ilmenite-type NiMnO3 (R-3), neutral Ni vacancy by DFT-r2SCAN → change in total cell magnetization due to one vacancy 0.00 μB
In2LaPd3 (P6/mmm, No. 191), neutral V_Pd by DFT-r2SCAN → change in total cell magnetization due to one vacancy 0.00 μB
Al4GaSb5 (Imm2, No. 44), neutral V_Al by DFT-r2SCAN → change in total cell magnetization due to one vacancy 0.00 μB
Ag2In2Se3Te (C2, No. 5), neutral V_Ag by r²SCAN+rVV10 → change in total cell magnetization due to one vacancy 0.00 μB
AsCuPdSe2 (Cmc21, No. 36), neutral V_As by r²SCAN+rVV10 → change in total cell magnetization due to one vacancy 0.00 μB
pyrite-type rhodium ditelluride, neutral V_Te by r²SCAN+rVV10 → change in total cell magnetization due to one vacancy 0.00 μB
defect chalcopyrite CdAl2Se4 (I-4), neutral Al vacancy by DFT-r2SCAN → change in total cell magnetization due to one vacancy 1 μB
Ir2LaMg5 (Immm, No. 71), neutral V_Mg by DFT-r2SCAN → change in total cell magnetization due to one vacancy 0.00 μB
Hf11N8O12Ti (Pmm2, No. 25), neutral V_N by DFT-r2SCAN (remark: unsure) → change in total cell magnetization due to one vacancy 0.00 μB
AlO4Sr2 (I4/mmm, No. 139), neutral V_O by DFT-r2SCAN → change in total cell magnetization due to one vacancy -1.99 μB
Cd4Se3S (Pmn21), neutral Cd vacancy by r²SCAN+rVV10 → change in total cell magnetization due to one vacancy 0.00 μB
Y4Fe3Al16 (P4/mmm), neutral Fe vacancy by DFT-r2SCAN → change in total cell magnetization due to one vacancy 1.72 μB